Calculated properties

## PdCu5Al6 [Cmmm, orthorhombic]
r²SCAN results
worst-axis ρ_0λ: 17.7 ×10⁻¹⁶ Ω m²

## Au2O2(SO4) [Pc, monoclinic]
r²SCAN results
energy above the ground-state hull: 80 meV/atom
energy of cohesion: 3.56 eV/atom
density: 7.15 g cm⁻³
formation energy per atom including spin-orbit coupling: -0.594 eV/atom

## SmPdCd [P-62m, hexagonal]
r²SCAN results
bare Drude plasma energy: 3.44 eV
minimum principal-axis bare plasma energy ħω_p,min: 2.96 eV
lowest plasmon energy: 10.78 eV
Q_LSP (−ε′/ε″) at 633 nm: 0.18
solar absorptance at zero transmittance: 39 %
VLT (10 nm film): 32 %

## Sr2Au2Ga3 [C2/m, monoclinic]
r²SCAN results
bare Drude plasma energy: 3.86 eV
minimum principal-axis bare plasma energy ħω_p,min: 2.21 eV
lowest plasmon energy: 11.68 eV
Q_LSP (−ε′/ε″) at 633 nm: 0.56
solar absorptance at zero transmittance: 40 %
VLT (10 nm film): 38 %

## KHo(SO4)2·H2O [P2_1/c, monoclinic]
r²SCAN results
formation energy per atom: -2.0 eV/atom

## RhSi4P4 [P1]
r²SCAN results
bare plasma frequency ω_pl: 3.01 eV
rms electron group velocity at E_F: 3.89 ×10⁵ m/s
product of electrical resistivity ρ and carrier mean free path λ: 22.9 ×10⁻¹⁶ Ω m²
smallest intraband plasma frequency: 2.43 eV
ω_p,max: 3.50 eV
resistivity scaling figure of merit ρλ for the best axis: 18.2 ×10⁻¹⁶ Ω m²

## C23H38N2O [C2, monoclinic]
r²SCAN+rVV10 results
density of states effective mass for electrons: 1.4 m_0
effective density of states in the conduction band at 300 K: 4.2e+19 cm⁻³
energy distance from the lowest conduction band to the next: 0.12 eV
m_h: 27 m_0
hole DOS effective mass: 12 m_0
hole effective density of states (Nv) at 300 K: 1e+21 cm⁻³

## AuCr2Se4 [Fd-3m, cubic]
r²SCAN results
bulk elastic modulus: 80 GPa

## Ta3Ga2C [P4132]
r²SCAN results
interband part of Im ε(ω) at a photon energy of 3 eV: 17
interband part of Im ε(ω) at a photon energy of 5 eV: 13

## Ni2AuTe3 [P-3m1, trigonal]
r²SCAN results
average QTAIM atomic volume of Ni: 12.6 Å³
average QTAIM atomic volume of Au: 24.1 Å³
average QTAIM atomic volume of Te: 26.5 Å³

## C20H26N4 [P-1, triclinic]
r²SCAN+rVV10 results
Pugh's ratio B/G: 2.40
compressional wave velocity: 3.93 km s⁻¹
v_t: 2.03 km s⁻¹
average elastic wave velocity v_m: 2.28 km s⁻¹
Debye temperature (Θ_D): 334 K
minimum lattice thermal conductivity: 1.1 W/mK

## C5H5N3OS [P2_1/c, monoclinic]
r²SCAN+rVV10 results
shortest C–S bond length: 1.74 angstrom

## Sm2AlGe6 [C2/m]
r²SCAN results
bulk elastic modulus: 81 GPa

## CePtGa [Pnma, orthorhombic]
r²SCAN results
shortest Pt–Ga bond length: 2.64 angstrom
shortest Ce–Pt bond length: 2.96 angstrom

## C2H8Cl3MnN [P2_1/c, monoclinic]
r²SCAN+rVV10 results
energy above the ground-state hull: 57 meV/atom
energy of cohesion: 3.73 eV/atom
density: 1.97 g cm⁻³

## Cs2AuPS4 [Pbcm, orthorhombic]
r²SCAN+rVV10 results
elastic constant C11: 31.6 GPa
elastic constant C12: 10.2 GPa
elastic constant C13: 5.0 GPa
elastic constant C22: 45.6 GPa
elastic constant C23: 9.5 GPa
elastic constant C33: 40.3 GPa

## InGaP2S8 [P222, orthorhombic]
r²SCAN+rVV10 results
remark: elastically unstable
elastic constant C11: 67.7 GPa
elastic constant C12: 0.0 GPa
elastic constant C13: 7.4 GPa
elastic constant C22: 64.6 GPa
elastic constant C23: 5.7 GPa
elastic constant C33: 10.6 GPa

## Mg2IrCu [P4/mmm]
r²SCAN results
remark: elastically unstable
density: 8.53 g cm⁻³

## Zn2GaCr3Te8 [R-3m, rhombohedral]
r²SCAN+rVV10 results
V/N: 26 Å^3/atom

## RhPd8Au2 [C2/m, monoclinic]
r²SCAN results
NN Pd–Pd separation: 2.76 angstrom
shortest Rh–Au bond length: 2.78 angstrom
shortest Rh–Pd bond length: 2.78 angstrom

## BaYAgTe2S [Cmcm]
HSE results
computed smallest direct gap: 2.10 eV
computed E_gap with SO coupling: 1.37 eV
computed lowest direct energy gap with spin–orbit effects: 1.93 eV

## Mg2Ag8Al [Immm, orthorhombic]
r²SCAN results
real permittivity ε′ at 633 nm: -20
imaginary part of the relative permittivity at 633 nm: 6.7

## Cu6ZnIn [P-6m2, hexagonal]
r²SCAN results
width of the hyperbolic region: 0.00 eV
mean ε2 over 800–2500 nm (interband only, no Drude term): 23

## MgZn5Al [Pnma, orthorhombic]
r²SCAN results
density of states at the Fermi energy: 0.26 per eV per atom